r²SCAN+rVV10 run on otherwise H-covered Ge(001)-2×1, reaction SiCl4(g) → SiCl3* + Cl* (dissociative adsorption) at the two atoms of one dimer (bare Ge and bare Ge), 2.56 nm² cell finished: d(Si–Ge) at the TS (bond formed) = 2.79 Å, d(Cl–Ge) at the TS (bond formed) = 3.72 Å, d(Si–Cl) at the TS (bond cleaved) = 2.08 Å, lower bound on the TS imaginary frequency = 50 cm-1